bond scission of adsorbed CH₃CO that gives CH₃C* and O* on iridium (100); r2SCAN+rVV10//rev-vdW-DF2 (remark: the same calculation in rev-vdW-DF2 missed its lab check); forward activation barrier from the adsorbed reactant: 0.60 eV
amorphous HfO₂ with 6.7 OH/nm², band of the O-H stretch of OH bonded to Hf (one mode per cell) at the reacting site before the step O-H* + MoO2Cl2 → O-MoO2Cl* + HCl, A_cell = 1.2 nm²; r2SCAN+rVV10 (remark: such values missed their lab check in r2SCAN+rVV10; one small patch, and a learned potential made the glass); harmonic wavenumber: 3841 cm⁻¹; Morse estimate of the anharmonic vibrational wave number: 3654 cm⁻¹; harmonic band position after H → D exchange: 2797 cm⁻¹
bare Mo(110), band of the skeletal bend at CH bonded to two C and two Mo (mixed with the skeletal bend at C bonded to two C, Mo and N; the higher in wavenumber of 2 such; one mode per cell) at the reacting site after the step aniline → NHPh* + H* (aniline dissociates at a bond to H), 1.1 nm² cell; r2SCAN+rVV10 (remark: not checked against measurements; the product may have lower forms); per-cell infrared absorption intensity for light polarized normal to the surface: 0.7 km/mol
reaction 5/2 [Al(N(CH3)2)3]2(g) + ZrCpCl3(g) → ZrAl3(s) + AlCp(g) + AlCl3(g) + 15 CH3NCH2(g) + 15/2 H2(g); RPBE//rev-vdW-DF2 (remark: this method missed its lab check, putting depositions too far uphill); electronic energy of reaction: 20.83 eV; thermodynamic driving force as ΔG of reaction at 200 °C, each gas at 1 bar: 2.31 eV; thermodynamic driving force as ΔG of reaction at 300 °C, each gas at 1 bar: -0.94 eV; thermodynamic driving force as ΔG of reaction at 400 °C, each gas at 1 bar: -4.20 eV